Calculated properties

formula & space group & system & theory & volume per atom [Å³/atom] \\
\hline
AlB3As4 & R3m & at p = 16 GPa & HSE06 & 14.1 \\
Cs2TeCl4I2 & I4/mmm & at p = 3 GPa & LDA & 29.9 \\